First-principles data

crystal & case & functional & remark & activation energy [eV] & activation barrier for the reverse reaction, starting from the adsorbed products [eV] & effective activation barrier E$_{eff}$ (maximum height of any state above any preceding state, desorption included) [eV] \\
\hline
SiO$_{2}$ (amorphous, OH coverage 4.1 nm⁻²) & reaction O-H* + O-Ga(OH)2* → (O)2Ga(OH)* + H2O (condensation; following O-H* + GaMe3 → O-GaMe2* + CH4 and then O-GaMe2* + H2O → O-GaMe(OH)* + CH4 and then O-GaMe(OH)* + H2O → O-Ga(OH)2* + CH4; the grafted Ga is bonded to one O and one OH of the surface), in-plane supercell area of 1.45 nm² & HSE06-D3(BJ)//r2SCAN+rVV10 with a ωB97M-V cluster correction & not checked against measurements; one patch of a glass that a learned potential made & 0.50 & 0.85 & 1.05 \\